DFT results

crystal & symmetry & functional & remark & result \\
\hline
Zn2GaV3O8 & R-3 & r²SCAN+U & - & square root of the c-axis mean-square displacement (MSD) of Zn at 298 K 0.073 Å; √⟨u_⊥c²⟩ of Zn at 298 K 0.070 Å; square root of the c-axis mean-square displacement (MSD) of Ga at 298 K 0.056 Å; √⟨u_⊥c²⟩ of Ga at 298 K 0.065 Å; square root of the c-axis mean-square displacement (MSD) of V at 298 K 0.061 Å; √⟨u_⊥c²⟩ of V at 298 K 0.060 Å \\
BaMg2V2O8 & R-3 & r²SCAN & without LO-TO splitting & highest Γ-point phonon frequency 951 cm^-1 \\